Computed values

With DFT-r2SCAN, we obtain for Ca2 Ir7 P3 Sc1 [Cm] an average volume per atom of 16.1 A^3/atom.
With DFT-r2SCAN, we obtain for Ge3 Pt2 W1 [Pmc2$_1$] a worst-axis ρ$_{0λ}$ of 51.0 ×10⁻¹⁶ Ω m².